LC-ωPBE-D3(BJ)/SMD//B3LYP-D4 gives the aqueous oxidation of the Si-Si bond of SiH2(OH)-SiH2PH2 (a cluster model of phosphorus-doped silicon) by H2O2 (3 more waters included explicitly, 1 mol dm⁻³ etchant, oxidation proceeds stepwise) (remark: this method missed its lab check; in ωB97M-V/SMD it lies below a neighboring minimum, so is no barrier from that side) a G(TS1) − G(separated reactants) for Si–O bond formation with H transfer at 25 °C of 76.2 kJ mol⁻¹.

rev-vdW-DF2 gives the band of the antisymmetric Si-O stretch of O bonded to two Si (one mode per cell) at the reacting site after the step O-H* + SiMe3Cl → O-SiMe3* + HCl on OH-terminated amorphous SiO2 (4.1 OH nm⁻²) (in-plane cell area of 1.5 nm²) (remark: such values missed their lab check in r2SCAN+rVV10; one small patch, and a learned potential made the glass; the product may have lower forms) a harmonic frequency of 1096 1/cm.

rev-vdW-DF2 gives atomic Si adlayer on Cu(111) (in-plane cell area 0.9 nm²) (remark: lies above a mixture of thinner and denser layers in rev-vdW-DF2) a work function at a coverage of 4.4 per nm² of 4.92 eV, a q_Bader per adsorbate (average, 4.4 nm⁻²) of 0.08 e, a work function at a coverage of 6.7 per nm² of 4.86 eV, a q_Bader per adsorbate (average, 6.7 nm⁻²) of 0.09 e, a work function at a coverage of 8.9 per nm² of 4.84 eV and a q_Bader per adsorbate (average, 8.9 nm⁻²) of 0.09 e.

r2SCAN with spin–orbit coupling predicts that Pt5AgSi [P4/mmm] (remark: not checked against measurements) has a dimensionless electron–phonon coupling λel-ph of 0.334, a transport electron-phonon coupling constant λtr along a of 0.326, a transport electron-phonon coupling strength λtr for current along c of 0.336 and an Allen-Dynes logarithmic average phonon frequency of 10.9 meV.